Computed values

Compound; Symmetry; System; Method; Remark; Result
monoclinic Co2NiCu3Sn2; Pm; +0.5% uniaxial strain along [001]; r²SCAN; -; total magnetic moment per atom 0.36 μB/atom
rhombohedral GaBP2; R3m; -; r2SCAN0; -; theoretical minimum direct band gap 2.604 eV
La4MoSbSe2; P2/m; -; LDA; -; "electronic density of states near the Fermi level (within about 0.2 eV) 0.954 states/eV per atom; largest atomic spin magnetic moment 0.000 μ_B"
orthorhombic copper germanium selenide (Cu2GeSe3); Cmc21; -0.5% biaxial strain in the (010) plane; HSE06; -; "longest Cu–X distance (X = first-shell neighbor) 2.445 Å; strain along the (010) plane normal 0.407 %"
Nb2In; I4/mmm; -; PET-OMAD-S (machine-learned potential); -; "GH 46.09 GPa; modulus of elasticity (Hill average) 124.0 GPa; elastic tensor component C11 177.6 GPa; elastic tensor component C12 150.5 GPa; elastic tensor component C13 93.73 GPa; elastic tensor component C33 182.4 GPa"
Al2SSeTe; P1; P1 order with 62% unlike pairs; r2SCAN50; doubtful: it includes the strain energy of another functional's geometry; configurational energy (Cm ordering taken as zero) -12.01 meV/atom
orthorhombic Au3PSe4; Pmn21; -; r²SCAN; doubtful; hole effective mass mh* harmonically averaged over directions 0.644 m_e
rhombohedral Ti5C4O; R-3m; -; r2SCAN+D3(BJ); -; formation energy from the elements -1.45 eV per atom